Calculated properties

Crystal  Functional  Remark  Insulator density [g/cm³]  Insulator's optical permittivity
a-BeO/single-layer WS2 interface  DFT-r2SCAN  a learned potential made the glass; this method failed its lab check  2.383  2.650
a-Ga0.7Zr0.3O1.65/GaN interface  DFT-r2SCAN  a learned potential made the glass  5.036  3.700
amorphous Si0.6Mg0.4O1.6 on 4H-SiC  DFT-r2SCAN  a learned potential made the glass  2.463  2.311
a-Ge0.9Al0.1O1.95/InAs interface  DFT-r2SCAN  a learned potential made the glass; this method failed its lab check  3.483  2.551
a-Mg0.7Lu0.3O1.15/GaN interface  DFT-r2SCAN  a learned potential made the glass  5.410  3.194
a-Y0.7Tb0.3O1.09N0.27/4H-SiC interface  DFT-r2SCAN  a learned potential made the glass  5.686  4.288
amorphous Si0.8In0.2O1.16N0.5 on GaN  DFT-r2SCAN  a learned potential made the glass  3.152  2.865
a-Hf0.7Ta0.3O2.15/single-layer MoS2 interface  DFT-r2SCAN  a learned potential made the glass; this method failed its lab check  8.324  4.123
amorphous Si0.7Zr0.3O2 on monolayer WS2  DFT-r2SCAN  a learned potential made the glass; this method failed its lab check  2.932  2.623
amorphous Y0.6Al0.4O1.09N0.27 on GaN  DFT-r2SCAN  a learned potential made the glass  4.259  3.765
a-Si0.8Ti0.2O1.71N0.19/GaN interface  DFT-r2SCAN  a learned potential made the glass  2.420  2.640
a-Ta0.7Ti0.3O2.35/4H-SiC interface  DFT-r2SCAN  a learned potential made the glass  5.950  4.179
a-Si0.8Sc0.2O1.9/4H-SiC interface  DFT-r2SCAN  a learned potential made the glass  2.397  2.375
a-Dy0.9Si0.1O1.33N0.15/4H-SiC interface  DFT-r2SCAN  a learned potential made the glass  7.778  3.939
a-LaO1.29N0.14/AlGaAs2 interface  DFT-r2SCAN  a learned potential made the glass; this method failed its lab check  6.147  4.568
a-Zr0.9Ba0.1O1.9/4H-SiC interface  DFT-r2SCAN  a learned potential made the glass  5.258  4.340
a-Hf0.9Sm0.1O1.95/4H-SiC interface  DFT-r2SCAN  a learned potential made the glass  8.707  4.037
amorphous B0.9Mg0.1O0.88N0.38 on Ge  DFT-r2SCAN  a learned potential made the glass; this method failed its lab check  1.790  2.338
a-La0.9Ti0.1O0.94N0.4/4H-SiC interface  DFT-r2SCAN  a learned potential made the glass  5.750  4.949
a-Be0.8Ta0.2O1.11N0.12/Ge interface  DFT-r2SCAN  a learned potential made the glass; this method failed its lab check  4.540  3.350
amorphous Si0.9B0.1O1.95 on monolayer WSe2  DFT-r2SCAN  a learned potential made the glass; this method failed its lab check  2.232  2.149
amorphous Y0.8Zr0.2O0.97N0.42 on GaN  DFT-r2SCAN  a learned potential made the glass  4.963  4.703
a-Be2Ga2O5/4H-SiC interface  DFT-r2SCAN  a learned potential made the glass  3.870  2.958
a-Hf0.6Si0.4O2/single-layer WSe2 interface  DFT-r2SCAN  a learned potential made the glass; this method failed its lab check  5.675  3.046